DFT results

According to r2SCAN+rVV10, Mo(C6H6)2 adsorbed on bare TiN(100) (1.16 nm² cell) has a shortest distance from the molecule's C to the surface's Ti of 3.10 Å and a q_Bader of the adsorbed molecule of -0.06 e.